Within mBEEF, ordered Zr0.5Ti0.5MnCoGa (#115) (1/1 superlattice) (remark: doubtful) is found to have a N(E) within ~0.4 eV of E_F of 0.785 states/eV per atom, a spin polarization near E_F of -32.58 % and a maximum atom-resolved spin moment of 3.378 μ_B.
LaCuAuGa2 (I-4m2) was studied in PBEsol, where its N(E) within ~0.4 eV of E_F equals 0.587 states/eV per atom.
Ta4VW (#47) (2/2 superlattice) was studied in PBEsol, where its N(E) within ~0.4 eV of E_F equals 1.210 states/eV per atom.
Sc3BiSbTe (#10) (1/1 superlattice) was studied in AM05, where its N(E) within ~0.4 eV of E_F equals 0.457 states/eV per atom.
Ti2Cd (I4/mmm) was studied in r²SCAN, where its N(E) within ~0.4 eV of E_F equals 0.682 states/eV per atom.
Within r²SCAN, Mo2RhCo (#59) is found to have a N(E) within ~0.4 eV of E_F of 0.907 states/eV per atom.
Sc4FeCo (#97) was studied in PBEsol, where its N(E) within ~0.4 eV of E_F equals 1.157 states/eV per atom.
Within PBEsol, PdPtAuZn (#123) (2/2 superlattice) is found to have a N(E) within ~0.4 eV of E_F of 0.643 states/eV per atom.
cubic Laves phase TiCr2 was studied in optB88-vdW, where its N(E) within ~0.4 eV of E_F equals 0.718 states/eV per atom.
Within v2-sregTM, Ag3Au3Sn2 (#31) (2/2 superlattice) (remark: doubtful) is found to have a N(E) within ~0.4 eV of E_F of 0.277 states/eV per atom.
Hf2Ge (#140) was studied in r²SCAN (remark: doubtful), where its N(E) within ~0.4 eV of E_F equals 0.373 states/eV per atom.
W2CoNi (#139) was studied in PBEsol, where its N(E) within ~0.4 eV of E_F equals 0.837 states/eV per atom, its spin polarization near E_F equals 1.56 %, its maximum atom-resolved spin moment equals 0.202 μ_B, its G_H equals 125.3 GPa, its polycrystalline Young's modulus (Hill) equals 328.1 GPa and its single-crystal elastic constant C11 equals 375.4 GPa.
Within PBEsol, InAu3Sb (#59) is found to have a N(E) within ~0.4 eV of E_F of 0.374 states/eV per atom.
Within PBEsol, TiCo2CuGa2 (#38) is found to have a N(E) within ~0.4 eV of E_F of 0.598 states/eV per atom.
Within PBEsol, TiNbAl2 (#123) (1/1 superlattice) is found to have a N(E) within ~0.4 eV of E_F of 0.702 states/eV per atom, a G_H of 67.33 GPa, a polycrystalline Young's modulus (Hill) of 173.6 GPa, a single-crystal elastic constant C11 of 264.1 GPa, a single-crystal elastic constant C12 of 54.24 GPa and a single-crystal elastic constant C13 of 99.42 GPa.
Within GAM, CoPd2InSb (#187) is found to have a N(E) within ~0.4 eV of E_F of 0.693 states/eV per atom and a spin polarization near E_F of -24.12 %.
Sc6In2CN (#123) (2/2 superlattice) was studied in r²SCAN, where its N(E) within ~0.4 eV of E_F equals 0.352 states/eV per atom.
Within r2SCAN+D3(BJ), TaSeS (#156) (3/3 superlattice) is found to have a N(E) within ~0.4 eV of E_F of 0.475 states/eV per atom.
ordered BaAg2ZnSi0.5Ge0.5 (#25) (1/1 superlattice) was studied in r2SCAN+SOC, where its N(E) within ~0.4 eV of E_F equals 0.316 states/eV per atom.
Within r²SCAN, NiCu3 (I4/mmm) is found to have a N(E) within ~0.4 eV of E_F of 0.452 states/eV per atom.
Within OFR2, D03 TaW3 is found to have a N(E) within ~0.4 eV of E_F of 0.410 states/eV per atom.
V10PtRh (Pmmm) (1 + 1 superlattice) was studied in r2SCAN+SOC, where its N(E) within ~0.4 eV of E_F equals 0.799 states/eV per atom.
Within r²SCAN, Fe2Co4ZnSi (#123) (1/1 superlattice) is found to have a N(E) within ~0.4 eV of E_F of 0.440 states/eV per atom, a spin polarization near E_F of -14.32 %, a G_H of 110.5 GPa, a polycrystalline Young's modulus (Hill) of 282.1 GPa, a maximum atom-resolved spin moment of 2.973 μ_B and a m_L (most magnetic element) of 0.037 μ_B.
Within r2SCAN+SOC, NbMo2Al (#123) is found to have a N(E) within ~0.4 eV of E_F of 0.858 states/eV per atom.